Calculated properties

We ran r2SCAN+rVV10 shifted to the HSE06 gap on triclinic C19H11Br2NO in #2 and found that its refractive index n (λ → ∞) is 1.90, its high-frequency dielectric constant is 3.63, its optical constant n at 589 nm is 1.98, its zero-frequency electronic birefringence Δn(0) is 0.436, its birefringence value (Δn) at λ = 589 nm is 0.512 and its V_d is 14. We ran r2SCAN+rVV10 on monoclinic C10H6N2O4Se2 in #14 and found that its VB1–VB2 splitting is 0.00 eV. When BaSnNb2O8 in C2/m is calculated with DFT (r2SCAN), the effective hole mass parallel to b is 1.2 m_e, the m_h* (18° from c) is 4.1 m_e and the hole effective mass at 18° from the a* axis is 5.0 m_e. When orthorhombic TlNaCsAs in #44 is calculated with r2SCAN shifted to the HSE06 gap + SOC, the refractive index for 589 nm light polarised parallel to the a-axis is 3.60, the real part of the refractive index for E ∥ b at 589 nm is 2.61 and the n_c(589 nm) is 2.41. We ran r2SCAN+rVV10 on TlAg2IBr2 in P21/m and found that its energy above the ground-state hull is 27 meV/atom, its cohesive energy of the solid is 2.72 eV atom⁻¹, its mass density is 6.45 g cm⁻³ and its ΔH_f (incl. SOC) is -0.498 eV atom⁻¹. We ran r2SCAN+rVV10 on trigonal Mn2EuO8 in #164 and found that its R at λ = 450 nm is 32 %, its R at λ = 550 nm is 27 %, its R at λ = 633 nm is 22 % and its R at λ = 650 nm is 21 %. When orthorhombic RuSc3 in #63 is calculated with DFT (r2SCAN), the real part of the dielectric constant at a wavelength of 633 nm is -1.2 and the imaginary part of the dielectric function at 633 nm is 20. When SrZnIn2 in Cmcm is calculated with DFT (r2SCAN), the volume is 26.5 Å^3/atom. When La3Au3Zn in C2/m is calculated with DFT (r2SCAN), the number of electrons in occupied 3d states per Zn atom is 9.9 and the zinc 3d band centre (filled states only, Fermi level at zero) is -7.55 eV. We ran DFT (r2SCAN) on TaZn3Ga3 in R-3m and found that its volume is 16.6 Å^3/atom. We ran r2SCAN+rVV10 on RbGd2AgS4 in Cmcm and found that its volume is 24.8 Å^3/atom. We ran r2SCAN+U on triclinic NbW3P6O24 in #1 and found that its Nb atomic magnetic moment μ(Nb) is 0.03 μ_B. We ran DFT (r2SCAN) on orthorhombic In4IrS in #74 and found that its main component V_zz of the EFG tensor at S is -2.90 ×10²¹ V/m², its EFG asymmetry parameter η at the S site is 0.05, its magnitude of e²qQ/h at the S site is 4.87 MHz and its position of the highest-frequency peak in the sulfur NQR spectrum is 2.44 MHz. We ran DFT (r2SCAN) on orthorhombic CdS2O4As2F12 in #43 and found that its shortest S–O bond length is 1.44 Å, its shortest As–F bond length is 1.71 Å and its shortest Cd–F bond length is 2.28 Å. We ran DFT (r2SCAN) on tetragonal ordered Zr0.5Ti0.5Ga3 in #123 and found that its Zr-4d N(E_F) per eV per Zr atom is 0.55, its Ti-3d N(E_F) per eV per Ti atom is 1.17, its Ga-4s N(E_F) per eV per Ga atom is 0.11 and its Ga-4p N(E_F) per eV per Ga atom is 0.20. When orthorhombic CuK2Cl2F2 in #64 is calculated with r2SCAN+U, the volume is 20.1 Å^3/atom. When monoclinic Os2BiO6 in #15 is calculated with DFT (r2SCAN), the largest sphere-integrated spin magnetisation is 0.33 μ_B, the splitting between spin-up and spin-down bands averaged over the top 1 eV of filled states is 0.117 eV, the average spin splitting in the lowest 1 eV of unoccupied states is 0.076 eV, the largest transport spin polarization is 26 % and the stabilization energy of the best altermagnetic state over the best competing magnetic state is 1.6 meV per magnetic atom. When orthorhombic CrGaMg2N4 in #31 is calculated with r2SCAN + SOC, the orbital magnetic moment of chromium with spins along the b axis is -0.008 μ_B and the m_orb(Cr) for M ∥ c is -0.013 μ_B. We ran hybrid DFT (HSE06) on monoclinic ordered TiPtSn0.5Ge0.5 in #6 and found that its theoretical electronic band gap is 1.41 eV. We ran DFT (r2SCAN) on tetragonal Ga5La4Ca in #123 and found that its CIE L* is 84, its a* is -3, its b* value is 1 and its CIELAB chroma C* is 3. When triclinic SeS2 (selenium disulfide) in #1 is calculated with r2SCAN+rVV10, the CBM effective mass is 0.74 m_e. When tetragonal TiScO in #129 is calculated with DFT (r2SCAN), the CIE L* is 70, the a* is 7, the b* value is 11 and the CIELAB chroma C* is 13. When trigonal ordered Ba0.5Sr0.5CuAs in #164 is calculated with DFT (r2SCAN), the bulk elastic modulus is 61 GPa. We ran DFT (r2SCAN) on orthorhombic AlLa6Si2 in #71 and found that its ΔH_f is -0.49 eV atom⁻¹. We ran DFT (r2SCAN) on monoclinic Zn2AuMg8 in #12 and found that its g(E_F) is 0.29 per eV per atom. We ran DFT (r2SCAN) on orthorhombic GaZnZrMg in #47 and found that its ρλ along the worst axis is 19.8 ×10⁻¹⁶ Ω m². We ran DFT (r2SCAN) on orthorhombic AlZn3Y2 in #69 and found that its main component V_zz of the EFG tensor at Al is 2.19 ×10²¹ V/m², its EFG asymmetry parameter η at the Al site is 0.05, its magnitude of e²qQ/h at the Al site is 7.77 MHz and its position of the highest-frequency peak in the aluminum NQR spectrum is 2.33 MHz. When monoclinic YErNa2Se4 in #10 is calculated with r2SCAN+rVV10 shifted to the HSE06 gap, the RI (λ = 589 nm, ⊥ ab plane) is 2.39, the real part of the refractive index for E ∥ b at 589 nm is 2.56 and the refractive index for 589 nm light polarised parallel to the a-axis is 2.56. We ran r2SCAN+rVV10 on triclinic In2MnSe3S in #1 and found that its ΔH_f is -0.77 eV atom⁻¹. When ScCu2Sn2 in I4/mmm is calculated with DFT (r2SCAN), the ω_p is 4.19 eV, the √⟨v_F²⟩ is 6.94 ×10⁵ m/s, the product of resistivity and mean free path is 20.6 ×10⁻¹⁶ Ω m², the minimum plasma frequency is 4.18 eV, the largest principal plasma frequency is 4.20 eV and the product of resistivity and electron mean free path along the most favourable axis is 18.2 ×10⁻¹⁶ Ω m². When monoclinic HfCoF6 in #12 is calculated with r2SCAN+U+rVV10, the shortest Co–F bond length is 1.99 Å and the shortest Hf–F bond length is 2.00 Å. When orthorhombic Bi3Sb in #25 is calculated with r2SCAN+rVV10, the ΔH_f is 0.01 eV atom⁻¹.